Calculated properties

| Crystal | Symmetry | Case | Method | Electron affinity [eV] | experiment |
|---|---|---|---|---|---|
| boron nitride | P-6m2 | nanosheet, 1L | PBE0 | 0.69 | BN (cubic, F-43m): electron affinity -0.3 eV |
| BiSb | R3m | (11-20) surface, 8.9 Å film | DFT-PBE | 4.17 | - |
| Al2Ga2P2AsSb | Cm | (010) surface, 8.0 Å film | DFT-PBEsol | 4.24 | - |
| In2AlSb3 (11-20) | P3m1 | 9.1 Å thick layer | DFT-PBEsol | 3.97 | - |